Calculated properties

formula	symmetry	case	method	result
ordered CdS0.5Se0.25Te0.25	P3m1	uniaxially strained by -3% along [0001]	PBEsol	strain energy 4.431 meV per atom; longitudinal stress in uniaxial tension (+) or compression (−) -1.603 GPa
C9H5N	P-1	ε_biax = +1.5% in the (001) plane	rVV10	strain energy 0.261 meV per atom; mean in-plane stress (negative in compression) 0.253 GPa
ScNi5	P6/mmm	+4.5% [1-100]/[11-20] shear strain	CHGNet 0.3.0 (machine-learned potential)	strain energy 3.752 meV per atom; shear stress component 2.198 GPa
ordered Sr0.5Ca0.5Y2O4	Amm2	ε_biax = -2.4% in the (001) plane	PBEsol	strain energy 13.09 meV per atom; mean in-plane stress (negative in compression) -6.125 GPa